When one impact of a neutral 15 eV Ar atom on restructured variant of non-crystalline Si3N4 carrying both NH and F (straight down the normal, aimed 1.77 Å off the H atom sitting 0.7 Å above the top and 1.30 Å off the N atom at the top, slab at 0 K, depth measured downward from the host's highest atom, negative above) is calculated with r2SCAN molecular dynamics (remark: one trajectory, not a mean; a learned potential made the glass), the kinetic energy of the projectile at t = 55.3 fs is 1.54 eV, the kinetic energy of the projectile at t = 76.3 fs is 1.90 eV, the kinetic energy of the projectile at t = 118.3 fs is 1.91 eV, the kinetic energy of the projectile at t = 137.8 fs is 2.10 eV, the kinetic energy of the projectile at t = 157.3 fs is 2.25 eV and the kinetic energy of the projectile at t = 196.3 fs is 2.28 eV. When one impact of a neutral 50 eV Ar atom on bare monoclinic HfO2(-111) slab (off-normal angle 75°, line of incidence missing Hf at 0.9 Å below the top by 1.67 Å and O at 0.4 Å below the top by 1.94 Å, substrate at 0 K, z measured downward from the highest host atom, z < 0 above) is calculated with r2SCAN molecular dynamics (remark: one trajectory, not a mean), the kinetic energy of the projectile at t = 133.2 fs is 47.42 eV. When one impact of a neutral 50 eV Ar atom on bare amorphous Al2O3 (incident along the normal, aimed at a point 0.1 Å from the highest Al atom, on a line that passes 0.10 Å from Al 0.5 Å below the top and 1.69 Å from O at the top, slab at 0 K, depths below the host's highest atom, negative above it) is calculated with r2SCAN molecular dynamics (remark: one trajectory, not a mean; a learned potential made the glass), the kinetic energy of the projectile at t = 0.8 fs is 50.03 eV, the kinetic energy of the projectile at t = 5 fs is 50.03 eV, the kinetic energy of the projectile at t = 9.2 fs is 49.78 eV, the kinetic energy of the projectile at t = 13.4 fs is 47.43 eV, the kinetic energy of the projectile at t = 18.6 fs is 20.56 eV and the kinetic energy of the projectile at t = 19.5 fs is 13.12 eV. We ran r2SCAN molecular dynamics on one impact of a neutral 25 eV Ar atom on Ge(100)-(2×1):Cl with one Cl per dimer Ge atom (normal incidence (polar angle 0°), impact parameter 0.1 Å to the highest atom (Cl), 0.10 Å to Cl 2.0 Å above the top and 0.69 Å to Ge at the top, slab temperature 0 K, depths below the host's topmost atom, negative above) (remark: one trajectory, not a mean) and found that its kinetic energy of the projectile at t = 70.6 fs is 0.90 eV, its kinetic energy of the projectile at t = 99.7 fs is 0.89 eV and its kinetic energy of the projectile at t = 129.7 fs is 0.89 eV. We ran r2SCAN molecular dynamics on one impact of a neutral 25 eV Ar atom on a-SiO2 surface with 4.1 Si-CH3 moieties per nm² (incident along the normal, on a line that passes 0.98 Å from H 1.2 Å above the top and 1.54 Å from H 1.4 Å above the top, slab at 0 K, at the moment of the greatest force on the projectile) (remark: the total energy wasn't well conserved; one trajectory, not a mean; a learned potential made the glass) and found that its E_kin,proj is 6.08 eV. When one impact of a neutral 25 eV Ne atom on Si(100)-(2×1):Br with one Br per dimer Si atom (normal incidence, aimed 0.1 Å from the highest Si atom, on a line passing 0.77 Å from an Br 2.1 Å above the top and 0.10 Å from an Si at the top, slab at 0 K, depths below the host's highest atom, negative above it) is calculated with r2SCAN molecular dynamics (remark: one trajectory, not a mean), the kinetic energy of the projectile at t = 0.8 fs is 24.99 eV, the kinetic energy of the projectile at t = 5 fs is 24.90 eV, the kinetic energy of the projectile at t = 9.3 fs is 23.71 eV, the kinetic energy of the projectile at t = 13.8 fs is 16.20 eV, the kinetic energy of the projectile at t = 17.3 fs is 8.07 eV and the kinetic energy of the projectile at t = 21.1 fs is 9.99 eV. We ran r2SCAN molecular dynamics on one impact of a neutral 50 eV Ar atom on bare (110) face of W (θ_i = 30° from the normal, impact parameters b_1 = 1.73 Å and b_2 = 0.96 Å (both top-layer W), T_s = 0 K, depth = 0 at the topmost host atom, negative above) (remark: one trajectory, not a mean) and found that its kinetic energy of the projectile at t = 26.8 fs is 24.09 eV, its kinetic energy of the projectile at t = 29.2 fs is 12.52 eV, its kinetic energy of the projectile at t = 43 fs is 15.71 eV, its kinetic energy of the projectile at t = 57.1 fs is 19.19 eV, its kinetic energy of the projectile at t = 77 fs is 20.31 eV and its kinetic energy of the projectile at t = 90.1 fs is 20.30 eV.